Simulation summary

| Formula | Space group | Case | Theory | Remark | Result |
|---|---|---|---|---|---|
| TiTcCoSn | F-43m | (110) surface, 6.5 Å film | AM05 | - | near-Fermi-level density of states (DOS, window half-width ≈ 0.2 eV) 1.024 states/eV per atom |
| Ni4S | P-421c | - | DFT-PBEsol | - | near-Fermi-level density of states (DOS, window half-width ≈ 0.2 eV) 0.819 states/eV per atom; arithmetic mean of the Voigt and Reuss shear moduli 71.53 GPa; isotropic Young's modulus in the Voigt–Reuss–Hill (VRH) scheme 192.2 GPa; elastic constant C11 303.1 GPa; elastic constant C12 147.4 GPa; elastic constant C13 162.6 GPa |
| (001)-oriented ZrPtSi2 surface | Cmcm, no. 63 | 9.8 Å thick film | DFT-PBEsol | - | near-Fermi-level density of states (DOS, window half-width ≈ 0.2 eV) 0.438 states/eV per atom |
| Sc6MnAs2 | - | (10-10) film, about 12 Å thick (on the ordered crystal's own axes) | DFT-r2SCAN | - | near-Fermi-level density of states (DOS, window half-width ≈ 0.2 eV) 0.781 states/eV per atom |
| (001)-oriented Ti6Ru5Ir surface | Immm, no. 71 | 6.5 Å thick film | DFT-HSE06 | - | near-Fermi-level density of states (DOS, window half-width ≈ 0.2 eV) 0.529 states/eV per atom |
| TaRhCoZn | I-4m2 | (100) surface, 4.0 Å film | DFT-r2SCAN | - | near-Fermi-level density of states (DOS, window half-width ≈ 0.2 eV) 0.735 states/eV per atom |
| Pd6CuAl2 | Fmmm | (100) surface, 4.0 Å film | DFT-r2SCAN | doubtful | near-Fermi-level density of states (DOS, window half-width ≈ 0.2 eV) 0.494 states/eV per atom |
| (110)-oriented Zr2Ag3 surface | I4/mmm, no. 139 | 7.1 Å thick film | DFT (LDA) | - | near-Fermi-level density of states (DOS, window half-width ≈ 0.2 eV) 0.976 states/eV per atom |